Simulation summary

TlSbF4 in No. 5, (001)-plane biaxial strain: -1% / r2SCAN / energy relative to the unstrained cell 0.303 meV/atom / mean in-plane stress, positive in tension -0.250 GPa
manganese aluminum in No. 221, (110) in-plane biaxial strain of +1.6%, no out-of-plane cell relaxation / MACE-MPA-0 (machine-learned potential) / energy relative to the unstrained cell 5.183 meV/atom / mean in-plane stress, positive in tension 3.804 GPa
silicon in No. 206, ε = +3% along [001], all other strain components zero / MACE-MPA-0 (machine-learned potential) / energy relative to the unstrained cell 6.564 meV/atom / uniaxial stress, positive in tension 3.772 GPa
CdZnP4 in No. 7, +3% shear deformation between [010] and [001] / PET-OMat-S (machine-learned potential) / energy relative to the unstrained cell 2.134 meV/atom / shear stress 1.016 GPa
B2AsN in No. 115, (001)-plane biaxial strain: +1% / rev-vdW-DF2 / energy relative to the unstrained cell 2.591 meV/atom / mean in-plane stress, positive in tension 4.131 GPa
Ga3BP4 in No. 115, (001)-plane biaxial strain: +1.5% / MACE-MPA-0+D3(BJ) (machine-learned potential) / energy relative to the unstrained cell 2.770 meV/atom / mean in-plane stress, positive in tension 1.663 GPa
Pb4Mg3S7 in No. 166, ε_[0001] = +0.75%, uniaxial / PET-MAD-S 1.6 (machine-learned potential) / energy relative to the unstrained cell 0.343 meV/atom / uniaxial stress, positive in tension 0.659 GPa
InLaTe2 in No. 160, ε_[11-20] = +1%, uniaxial / LDA / energy relative to the unstrained cell 0.286 meV/atom / uniaxial stress, positive in tension 0.272 GPa
Zn2STe in R3m, +3% biaxial strain in the (10-10) plane / PET-OMAD-S+D3(BJ) (machine-learned potential) / energy relative to the unstrained cell 13.50 meV/atom / mean in-plane stress, positive in tension 3.132 GPa
tetragonal barium peroxide in No. 139, +1.5% shear deformation between [001] and [110] / PBEsol / energy relative to the unstrained cell 0.350 meV/atom / shear stress 0.472 GPa
BN in F-43m, +1% biaxial strain in the (111) plane, other dimensions held / BLYP+D3(BJ) / energy relative to the unstrained cell 3.942 meV/atom / mean in-plane stress, positive in tension 10.18 GPa
SrHfO3 in Cmcm, +3% biaxial strain in the (010) plane, other dimensions held / PBEsol / energy relative to the unstrained cell 26.54 meV/atom / mean in-plane stress, positive in tension 9.927 GPa
Zn2MgS2Te in No. 44, ε_[100] = -2.4%, uniaxial / PET-OMAD-S (machine-learned potential) / energy relative to the unstrained cell 3.174 meV/atom / uniaxial stress, positive in tension -1.856 GPa
gamma-iron disilicide, (111)-plane biaxial strain: +0.5% / MACE-MPA-0 (machine-learned potential) / energy relative to the unstrained cell 0.414 meV/atom / mean in-plane stress, positive in tension 1.021 GPa
GaMn3Hf2 in No. 166, (0001)-plane biaxial strain: -0.5% / PET-OMat-S (machine-learned potential) / energy relative to the unstrained cell 0.669 meV/atom / mean in-plane stress, positive in tension -1.473 GPa
CN in Pnnm, -3% biaxial strain in the (010) plane / PET-OMat-S (machine-learned potential) / energy relative to the unstrained cell 35.27 meV/atom / mean in-plane stress, positive in tension -28.79 GPa
Hg2Cd2SeS2Te in No. 6, ε_[010] = +2%, uniaxial / Hartree-Fock / energy relative to the unstrained cell 2.223 meV/atom / uniaxial stress, positive in tension 1.129 GPa
Al3NPAs in No. 44, ε = +1% along [010], all other strain components zero / vdW-DF-C09 / energy relative to the unstrained cell 0.973 meV/atom / uniaxial stress, positive in tension 1.758 GPa
Al2B4N3P3 in No. 21, ε = +3% along [100], all other strain components zero / PBEsol / energy relative to the unstrained cell 11.43 meV/atom / uniaxial stress, positive in tension 12.05 GPa
GaZn2PN4 in No. 82, (001)-plane biaxial strain: +2% / PBEsol / energy relative to the unstrained cell 6.271 meV/atom / mean in-plane stress, positive in tension 4.652 GPa
beta-silver aluminate, ε = +4.5% along [001], all other strain components zero / PBEsol / energy relative to the unstrained cell 15.96 meV/atom / uniaxial stress, positive in tension 8.872 GPa
YSc2InN4 in Pmmm, +2.25% biaxial strain in the (010) plane / TM / energy relative to the unstrained cell 13.52 meV/atom / mean in-plane stress, positive in tension 7.590 GPa
Zn2La2AsSbO2 in No. 99, (001)-plane biaxial strain: +1.6% / MACE-MPA-0 (machine-learned potential) / energy relative to the unstrained cell 3.629 meV/atom / mean in-plane stress, positive in tension 1.756 GPa
rhombohedral potassium niobate in No. 160, ε_[1-100] = -1.5%, uniaxial / TM / energy relative to the unstrained cell 1.679 meV/atom / uniaxial stress, positive in tension -2.500 GPa